Q: What does r²SCAN+rVV10//rev-vdW-DF2 give for the elementary step SiHCl<sub>3</sub>* → SiHCl<sub>2</sub>* + Cl* on the Si-terminated (111) surface of CoSi<sub>2</sub> at a preadsorbed Si coverage of 16.1 nm⁻² (supercell area of 1.12 nm²) (remark: not checked against measurements)?
A: The reaction energy at infinite separation of the adsorbed species is -1.00 eV.

Q: What does HSE06 ΔSCF give for an Al atom (bonded to 3 O at 1.78 to 1.79 Å and 2 F at 1.88 to 1.92 Å; bonded to the added F; 3.6 Å into the amorphous Al2O3 from the interface) at an O vacancy with added 2 F (charge 0; 2.3 Å into the amorphous Al2O3 from the interface) in a stack of Al<sub>2</sub>O<sub>3</sub> on InGaZnO<sub>4</sub> (both amorphous) (remark: atoms' shifts narrowly missed their lab check; one small model of the interface; the frozen core made Al's shifts 12% off in test molecules)?
A: The ΔBE(Al 2p) vs. the interior mean of defect-free amorphous Al<sub>2</sub>O<sub>3</sub> is 0.61 eV.